Simulation summary

We ran PBEsol on the band of the symmetric C-H stretch of CH3 bonded to O (3 modes per cell) at the reacting site before the step O-Hf(OMe)3* → O-HfH(OMe)2* + H2C=O (earlier: Hf(OMe)4 monomer binds at O-H and loses OMe as MeOH) on α-cristobalite SiO2(101) surface with 4.9 single silanol groups per nm² (1.6 nm² per periodic cell) (remark: not checked against measurements; rough, from few k-points) and found that its sum of the two in-plane components of the infrared intensity per cell is 130 km/mol.

We ran RPBE ΔSCF on r2SCAN+rVV10 geometries on a surface Ru atom (bonded to H and 9 Ru, and to C of the adsorbate; level with the adsorbate-free surface's top heavy atom; one of 4 alike) beside intact adsorbed HfCp2Me2 on bare Ru(0001) surface (adsorbed at a surface density of 0.99 × 10¹⁴ per cm²) (remark: its lab check passed, but had no case like this; partly dissociated, with a bond stretched by over 18%) and found that its Ru 3d5/2 core-level binding energy (CLBE, Fermi-level reference, aligned to one measured peak) is 279.75 eV and its Ru 3d5/2 core-level shift with respect to the substrate line is -0.25 eV.

When the elementary step MoP(PF3)4* → Mo(PF3)4* + P* on β-Mo2N(001) (Mo/N termination) is calculated with harmonic transition-state theory on rev-vdW-DF2 (remark: this method missed its lab check on barriers; only an estimate, as no saddle converged), the log10(k_rev/s⁻¹) at 300 °C, per site at unit coverages is 3.3.

When the appearance of F⁺ from gaseous HfF4(OH2) under electron impact (co-products: HfF3(OH2) + 2 e⁻) is calculated with CCSD(T)//ωB97X-D3(BJ) (remark: not checked against measurements), the thermochemical threshold at 0 K is 24.33 eV.

When F bound to the Co vacancy in CoSi2 (space group Fm-3m, no. 225) (F neighboring 2 Si, incl. Co vacancy formation, μ_F from HF with H2 as product, μ_Co from pure Co) is calculated with PBEsol on rescaled r2SCAN geometries (remark: not checked against measurements), the solution energy without ZPE correction is 3.36 eV and the dissolution energy with r2SCAN zero-point correction is 3.29 eV.

We ran PBE0-D3(BJ)/SMD//B3LYP-D4 on Si-O bond breaking by H2O, with assistance from H3PO4, in the water-solvated SiF3-OSi(OH)F2 cluster model of SiO2 (associative pathway, 3 additional explicit waters, etchant concentration 1 mol/L) (remark: this method missed its lab check) and found that its ΔG(separated reactants → reactant complex) at 25 °C is 1.9 kJ/mol, its free-energy difference at 25 °C (first intermediate, an adduct, minus separated reactants) is 2.1 kJ/mol, its TS2 free energy referenced to the free reactants (H-transfer step, T = 25 °C) is 3.5 kJ/mol, its Gibbs free energy change from the separated reactants to the second intermediate, an adduct, at 25 °C is -4.1 kJ/mol, its Gibbs free energy change for forming the third intermediate (adduct) from the isolated reactants at 25 °C is 31.0 kJ/mol and its ΔG(TS4) vs. separated reactants (Si–O cleavage, 25 °C) is 38.3 kJ/mol.

We ran HSE06 on a regular Si atom (as a self-trapping site) near the interface of SiO2 on Si3N4 (5.4 Å into the amorphous Si3N4 from interface 1, at a site bonded to 4 N, Fermi level at the VBM of amorphous Si3N4) (remark: one site in one model; the carrier is trapped on other atoms nearby; not converged with the cell's size; not checked against measurements) and found that its E_form in charge state q = -2, referenced to the as-built neutral configuration is 7.35 eV.

When a C atom (in C4F5; bonded to 2 F and C; one of 2 alike) of reacted hexafluorobutadiene (split into C4F5 (on Hf and O) and F (on Hf)) on fluorine-terminated m-HfO2(001) with a bridging F density of 7.6 nm⁻² (adsorbed at a surface density of 0.95 × 10¹⁴ per cm²) is calculated with HSE06 ΔSCF on r2SCAN+rVV10 geometries (remark: its lab check passed, but had no case like this; one of several forms of this termination; the surface is metastable, as it has a lower form; other products may be lower), the EB(C 1s) (adsorbate-free surface E_vac = 0, calibrated to one experimental line) is 295.35 eV.